DFT results

| Compound | Symmetry | Case | Method | Defect formation enthalpy ΔHf [eV] |
|---|---|---|---|---|
| orthorhombic Nb1 O8 Ti1 W2 | Pmmm | neutral V_W (site 1 of 2), pure-element reservoirs, 36-atom supercell | DFT (r2SCAN) | 0.08 |